Calculated properties

With DFT-r2SCAN, we obtain for Hf6PtAlSb (space group P-6) a formation energy of -0.60 eV atom⁻¹.

With r2SCAN+rVV10, we obtain for Al2MgTe4 (space group Fd-3m) a formation energy of -0.61 eV atom⁻¹.

With DFT-r2SCAN, we obtain for In4GaN5 (space group P21) a formation energy of -0.20 eV atom⁻¹.

With DFT-r2SCAN, we obtain for V4N (space group P3121) a formation energy of -0.58 eV atom⁻¹.

With DFT-r2SCAN, we obtain for W2Co3Ge (space group P63/mmc) a formation energy of 0.04 eV atom⁻¹.